First-principles data

At the r²SCAN+D3(BJ) level, the tungsten niobium selenide W2NbSe6 (#8) shows a mean distance from the Nb site to its 6 nearest neighbours of 2.576 Å.
At the r2SCAN level, the tungsten molybdenum niobium oxide WMo2NbO8 (#10) shows a mean distance from the Nb site to its 6 nearest neighbours of 2.044 Å.
At the r²SCAN+D3(BJ) level, the titanium niobium tin sulfide TiNbSn2S8 (#10) shows a mean distance from the Nb site to its 6 nearest neighbours of 2.475 Å.
At the r²SCAN+D3(BJ) level, Hf2NbS5Te (Cm) shows a mean distance from the Nb site to its 6 nearest neighbours of 2.594 Å.
At the rev-vdW-DF2 level, HfNbSe2Te2 (#12) shows a mean distance from the Nb site to its 6 nearest neighbours of 2.754 Å.
At the r²SCAN+D3(BJ) level, the titanium tantalum niobium sulfide TiTa2NbS8 (#10) shows a mean distance from the Nb site to its 6 nearest neighbours of 2.477 Å.
According to rev-vdW-DF2, NbSn3S3Se5 (#6) has a mean distance from the Nb site to its 6 nearest neighbours of 2.541 Å.
At the r²SCAN+rVV10 level, the niobium tin selenide Nb2Sn3Se10 (#12) shows a mean distance from the Nb site to its 6 nearest neighbours of 2.621 Å.
According to r2SCAN, the niobium molybdenum chromium nitride NbMo2CrN4 (#156) (on the lattice of HfMo2CrN4) (remark: doubtful: two programs disagree under PBEsol) has a mean distance from the Nb site to its 6 nearest neighbours of 2.225 Å.